DFT results

HISS gives indium at the aluminum position (InAl) (site 3 of 4) in Al5 Ni2 Ti1 [#10] (1 in 20) a density of states N(E) averaged over approximately E$_{F}$ ± 0.4 eV of 0.373 states/eV per atom.
HSEsol gives Mn8LiCo15Si8 [F-43m] a density of states N(E) averaged over approximately E$_{F}$ ± 0.4 eV of 0.196 states/eV per atom, a DOS spin polarization near E$_{F}$ of 53.79 % and a largest single-site spin moment (m$_{max}$) of 3.550 Bohr magnetons.
DFT (LDA) predicts that Al1 Sn1 V6 [#200] has a density of states N(E) averaged over approximately E$_{F}$ ± 0.4 eV of 1.417 states/eV per atom, a DOS spin polarization near E$_{F}$ of -1.16 % and a largest single-site spin moment (m$_{max}$) of 0.036 Bohr magnetons.
DFT (PBEsol) gives Ge1 Sn1 [#8] a density of states N(E) averaged over approximately E$_{F}$ ± 0.4 eV of 0.108 states/eV per atom.
HISS predicts that indium at the zinc position (InZn) (6-fold site) in Sc1 Zn2 [#194] (1 in 24) has a density of states N(E) averaged over approximately E$_{F}$ ± 0.4 eV of 0.513 states/eV per atom.
PBEsol+SOC predicts that H3 Pu1 [#194] (remark: not the ground state) has a density of states N(E) averaged over approximately E$_{F}$ ± 0.4 eV of 1.141 states/eV per atom, a largest single-site spin moment (m$_{max}$) of 4.407 Bohr magnetons and a largest single-atom μ$_{orb}$ (magnitude) of 2.725 Bohr magnetons.
hybrid DFT (HSE06) gives barium at the strontium position (BaSr) (site 2 of 2) in Al2 O9 Sr3 Ta1 [#164] (1 in 9) a density of states N(E) averaged over approximately E$_{F}$ ± 0.4 eV of 0.301 states/eV per atom.
HLE17 gives Co6CuPd [Pmm2] a density of states N(E) averaged over approximately E$_{F}$ ± 0.4 eV of 0.816 states/eV per atom, a DOS spin polarization near E$_{F}$ of -74.88 % and a largest single-site spin moment (m$_{max}$) of 1.752 Bohr magnetons.
vdW-DF2 gives a neutral Al-on-Ag antisite in Ag3Al4 [R3] (28-atom cell) a density of states N(E) averaged over approximately E$_{F}$ ± 0.4 eV of 0.335 states/eV per atom.
DFT (PBEsol) gives a neutral Ag vacancy (site 4 of 4) in Ag4Al7 [P1] (33-atom cell) a density of states N(E) averaged over approximately E$_{F}$ ± 0.4 eV of 0.334 states/eV per atom.
DFT (r2SCAN) predicts that Fe4 Ni5 Pd5 Pt2 [#8] has a density of states N(E) averaged over approximately E$_{F}$ ± 0.4 eV of 0.659 states/eV per atom, a DOS spin polarization near E$_{F}$ of -59.85 % and a largest single-site spin moment (m$_{max}$) of 3.393 Bohr magnetons.
DFT (r2SCAN) predicts that tin at the germanium position (SnGe) in Ge3 Sc5 [#193] (1 in 12) has a density of states N(E) averaged over approximately E$_{F}$ ± 0.4 eV of 0.584 states/eV per atom.
DFT (LDA) gives Ni1 Pd3 Pt1 Zr1 [#160] a density of states N(E) averaged over approximately E$_{F}$ ± 0.4 eV of 0.804 states/eV per atom.
TM gives Co4ZnSi3 [R3] a density of states N(E) averaged over approximately E$_{F}$ ± 0.4 eV of 0.469 states/eV per atom, a DOS spin polarization near E$_{F}$ of -20.18 % and a largest single-site spin moment (m$_{max}$) of 0.602 Bohr magnetons.
DFT (PBEsol) predicts that Ge substituting for Si in V4SiSb2 [C2/c] (1 in 4) has a density of states N(E) averaged over approximately E$_{F}$ ± 0.4 eV of 0.851 states/eV per atom.
DFT (PBEsol) gives mercury at the indium position (HgIn) in Au1 In2 La3 Mg3 [#157] (1 in 12) a density of states N(E) averaged over approximately E$_{F}$ ± 0.4 eV of 0.852 states/eV per atom.